First-principles data

Task: estimate the GW (G0W0 from r2SCAN) result for BaSnO3 (barium tin oxide) (#74).
Answer: calculated E_gap 2.78 eV
As measured, BaSnO3 (Pm-3m) has a band gap of 3.0 eV.